monoclinic TaV₂CN₂ (space group Cm) was studied in PET-OMat-S (machine-learned potential), where its modulus of rigidity (Hill average) equals 213.1 GPa, its Hill-averaged Young's modulus equals 521.4 GPa, its Hill-averaged Poisson ratio equals 0.223, its isotropic aggregate VP equals 8.040 km/s, its isotropic aggregate VS equals 4.798 km/s and its Debye temperature derived from elastic moduli equals 742.6 K.
monoclinic CsScSe₂ (space group C2/c) was studied in PET-OMAD-S (machine-learned potential), where its modulus of rigidity (Hill average) equals 5.31 GPa, its Hill-averaged Young's modulus equals 13.70 GPa, its Hill-averaged Poisson ratio equals 0.290, its isotropic aggregate VP equals 2.198 km/s, its isotropic aggregate VS equals 1.195 km/s and its Debye temperature derived from elastic moduli equals 118.6 K.
Within GFN1-xTB (tight binding), orthorhombic SnSi₅ (space group Cmc2₁) is found to have a modulus of rigidity (Hill average) of 29.35 GPa, a Hill-averaged Young's modulus of 77.54 GPa, a Hill-averaged Poisson ratio of 0.321, an empirically estimated Vickers hardness of 4.432 GPa, an isotropic aggregate VP of 6.211 km/s and an isotropic aggregate VS of 3.188 km/s.
Within SevenNet-0 (machine-learned potential), tetragonal Sr₂CaCu (space group P4mm) is found to have a modulus of rigidity (Hill average) of 8.55 GPa, a Hill-averaged Young's modulus of 22.58 GPa, an elastic stiffness coefficient c11 of 38.27 GPa, an elastic stiffness coefficient c12 of 8.60 GPa, an elastic stiffness coefficient c13 of 14.21 GPa and an elastic stiffness coefficient c33 of 38.63 GPa.
trigonal KAgTiF₆ (space group P312) was studied in BLYP, where its modulus of rigidity (Hill average) equals 10.07 GPa, its Hill-averaged Young's modulus equals 26.72 GPa, its elastic stiffness coefficient c11 equals 53.37 GPa, its elastic stiffness coefficient c12 equals 34.58 GPa and its elastic stiffness coefficient c13 equals 15.83 GPa.
Ba5Te3SSe (space group Cm) was studied in SevenNet-0 (machine-learned potential), where its modulus of rigidity (Hill average) equals 11.45 GPa, its Hill-averaged Young's modulus equals 30.83 GPa, its Hill-averaged Poisson ratio equals 0.347, its isotropic aggregate VP equals 3.151 km/s, its isotropic aggregate VS equals 1.526 km/s and its Debye temperature derived from elastic moduli equals 149.4 K.
tetragonal GaVO₄ (space group I4̄) was studied in GAM, where its modulus of rigidity (Hill average) equals 9.65 GPa, its Hill-averaged Young's modulus equals 22.13 GPa, its elastic stiffness coefficient c11 equals 31.45 GPa, its elastic stiffness coefficient c12 equals -13.23 GPa and its elastic stiffness coefficient c13 equals 7.94 GPa.
Within DFT-PBEsol, Te5Se (space group P1) is found to have a modulus of rigidity (Hill average) of 21.95 GPa, a Hill-averaged Young's modulus of 54.39 GPa, a max. Γ phonon freq. (computed cell) of 152.5 cm-1, a ΔH_mix from the P3121 end members Te and Se of -1.944 meV atom⁻¹, a Hill-averaged Poisson ratio of 0.239 and an isotropic aggregate VP of 3.142 km/s.
rhombohedral Sr₂IrZn (space group R3m) was studied in MACE-MPA-0 (machine-learned potential), where its modulus of rigidity (Hill average) equals 12.34 GPa, its Hill-averaged Young's modulus equals 31.85 GPa, its elastic stiffness coefficient c11 equals 72.28 GPa, its elastic stiffness coefficient c12 equals 34.37 GPa, its elastic stiffness coefficient c13 equals 7.08 GPa and its elastic stiffness coefficient c33 equals 26.71 GPa.
Within DFT-PBEsol, cubic double perovskite Sr₂AlNbO₆ is found to have a modulus of rigidity (Hill average) of 113.0 GPa, a Hill-averaged Young's modulus of 280.6 GPa, an elastic stiffness coefficient c11 of 319.7 GPa, an elastic stiffness coefficient c12 of 111.8 GPa and an elastic stiffness coefficient c44 of 119.4 GPa.
Rb2Te5 (space group C2/m) was studied in DFT-r2SCAN, where its modulus of rigidity (Hill average) equals 7.91 GPa, its Hill-averaged Young's modulus equals 20.25 GPa, its Hill-averaged Poisson ratio equals 0.280, its isotropic aggregate VP equals 2.331 km/s and its isotropic aggregate VS equals 1.290 km/s.
Within PET-OMat-S (machine-learned potential), orthorhombic Al₄GaP₄As (space group Imm2) is found to have a modulus of rigidity (Hill average) of 45.91 GPa, a Hill-averaged Young's modulus of 115.0 GPa, a Hill-averaged Poisson ratio of 0.253, an empirically estimated Vickers hardness of 6.933 GPa, an isotropic aggregate VP of 6.891 km/s and an isotropic aggregate VS of 3.963 km/s.